Calculated properties

Sr2Ir2GaSi in P4mm by r²SCAN → imaginary part of the dielectric constant due to interband transitions at 0.5 eV 2.1, imaginary part of the dielectric constant due to interband transitions at 0.75 eV 2.4, imaginary part of the dielectric constant due to interband transitions at 1 eV 15, imaginary part of the dielectric constant due to interband transitions at 1.25 eV 28, imaginary part of the dielectric constant due to interband transitions at 1.5 eV 22, imaginary part of the dielectric constant due to interband transitions at 2 eV 12